Calculated properties

Calculations on the removal of one surface atom as SiCl(g) on 4H-SiC(000-1)–H (one H per topmost C) after Cl substitution at 12.2 sites per nm² (cell area 0.98 nm²) with RPBE//r2SCAN+rVV10 (remark: not checked against measurements; a rebuilt layer, which a real surface needn't reach; an upper bound; on the hexagonally stacked one of this polytype's two terraces) yield a removal energy (at the easiest site found, with any ligands taken from the surface) of 4.59 eV.
Calculations on H interstitial near the amorphous Y2O3/amorphous SiO2 interface (3.8 Å inside a-Y2O3 from interface 1, coordinated by 1 O (q = +2) or 3 Y (q = -1)) with HISS (remark: one site in one model; includes a wider rearrangement of the stack; the H stays a proton, with its electrons on the stack's own atoms; not converged with the cell's size; its depth differs with its charge; the same calculation in HSE06 missed its lab check) yield an effective correlation energy U (charge 0) of -1.89 eV.
Calculations on a (111) superlattice of rock-salt MgO and BeO (4 and 2 cation planes in turn, stress-free, space group P21/m, pseudocubic axes a ≤ b ≤ c, single domain at 0 K and fixed strain) with LDA (remark: not checked against measurements; r2SCAN+rVV10 misses the rise in permittivity seen in real (Be,Mg)O films) yield a mean static permittivity of 8.77, a static permittivity normal to the layers of 7.89, a static permittivity along a of 7.90, a static permittivity along b of 7.90 and a static permittivity along c of 10.5.
Calculations on Na_Al in 2H-AlN (charge state 0, S = 1, approximately Cs symmetry) with PBEsol on HSE06 geometries yield a net spin on all the Al atoms of 0.04 electrons, a net spin on all the N atoms of 1.91 electrons and a net spin on all the Na atoms of 0.05 electrons.